reaction Ti(CH3CH(CH3)O)3(NH)* → Ti(CH3CH(CH3)O)2(NH)* + CH3CH(CH3)O* on N/Ti-terminated TiN(100) by optB88-vdW//rev-vdW-DF2 (remark: this method puts whole depositions too far uphill) -> ΔE_rxn (species adsorbed separately) 1.00 eV
the reaction CH2NH2* → CHNH2* + H* on Si/Ti-terminated C54-TiSi2(131) (axes a < b < c) by RPBE//rev-vdW-DF2 (remark: not checked against measurements) -> ΔE_rxn (species adsorbed separately) 0.33 eV
Mo(110) with 0.9 Br per nm² on its terrace, etch step *Mo + *Br → MoBr(g) (the Mo is an adatom, and takes Br from the terrace), 1.12 nm² cell by RPBE//r2SCAN+rVV10 (remark: not checked against measurements) -> ΔE_rxn before desorption of the products 0.46 eV
pristine Ru(0001), reaction Hf(NEtMe)4 → Hf(NEtMe)3* + NEtMe* (Hf(NEtMe)4 = tetrakis(ethylmethylamido)hafnium) at a full inhibitor layer of acetylacetone (enol) (bound by Hacac → C5H7O2* + ½ H2; 2.5 per nm²), less one molecule per cell,, surface cell area 1.57 nm² by rev-vdW-DF2//r2SCAN+rVV10 (remark: not checked against measurements; other bonds change too) -> adsorbed-product state energy with respect to the isolated reactants -0.29 eV